DFT results

monoclinic ScBaTlBr6 [Pc, monoclinic] was studied in r2SCAN+rVV10, where its mean refractive index change per unit pressure equals 51.72 10⁻³ per GPa, its maximum stress-optic constant C equals 19.19 per TPa, its maximum M2 (longitudinal acoustic mode) equals 117.8 10⁻¹⁵ s³/kg and its maximum Brillouin figure of merit n⁷p²/(ρv) equals 871.4 10⁻⁹ m² s/kg.

triclinic Tl2I2O3 [P-1, triclinic] was studied in r2SCAN+rVV10, where its mean refractive index change per unit pressure equals 62.49 10⁻³ per GPa, its maximum stress-optic constant C equals 53.91 per TPa, its maximum M2 (longitudinal acoustic mode) equals 148.8 10⁻¹⁵ s³/kg and its maximum Brillouin figure of merit n⁷p²/(ρv) equals 1468.2 10⁻⁹ m² s/kg.

Within r2SCAN+rVV10, InNbF6 [R-3] is found to have a mean refractive index change per unit pressure of 36.57 10⁻³ per GPa, a maximum stress-optic constant C of 31.82 per TPa, a maximum M2 (longitudinal acoustic mode) of 52.96 10⁻¹⁵ s³/kg and a maximum Brillouin figure of merit n⁷p²/(ρv) of 529 10⁻⁹ m² s/kg.

monoclinic K3BP2 [C2/c, monoclinic] was studied in r2SCAN+rVV10, where its mean refractive index change per unit pressure equals 17.18 10⁻³ per GPa, its maximum stress-optic constant C equals 70.7 per TPa, its maximum M2 (longitudinal acoustic mode) equals 12.94 10⁻¹⁵ s³/kg and its maximum Brillouin figure of merit n⁷p²/(ρv) equals 1448.2 10⁻⁹ m² s/kg.

Within r2SCAN+rVV10, tetragonal BaCN2 [I4/mcm, tetragonal] is found to have a mean refractive index change per unit pressure of 7.05 10⁻³ per GPa, a maximum stress-optic constant C of 3.4 per TPa, a maximum M2 (longitudinal acoustic mode) of 3.02 10⁻¹⁵ s³/kg and a maximum Brillouin figure of merit n⁷p²/(ρv) of 140.5 10⁻⁹ m² s/kg.

Within r2SCAN+rVV10, orthorhombic Cs2Br3Cl3 [Pmc21, orthorhombic] is found to have a mean refractive index change per unit pressure of 60.83 10⁻³ per GPa, a maximum stress-optic constant C of 178.4 per TPa, a maximum M2 (longitudinal acoustic mode) of 185.68 10⁻¹⁵ s³/kg and a maximum Brillouin figure of merit n⁷p²/(ρv) of 1788.2 10⁻⁹ m² s/kg.

Within r2SCAN+rVV10, tetragonal CaK2H4 [I4/mmm, tetragonal] is found to have a mean refractive index change per unit pressure of 10.01 10⁻³ per GPa, a maximum stress-optic constant C of 4.4 per TPa, a maximum M2 (longitudinal acoustic mode) of 1.36 10⁻¹⁵ s³/kg and a maximum Brillouin figure of merit n⁷p²/(ρv) of 61.7 10⁻⁹ m² s/kg.

Within r²SCAN, tetragonal IrSr2H5 [I4mm, tetragonal] is found to have a mean refractive index change per unit pressure of 17.44 10⁻³ per GPa, a maximum stress-optic constant C of 12.47 per TPa and a maximum M2 (longitudinal acoustic mode) of 86.6 10⁻¹⁵ s³/kg.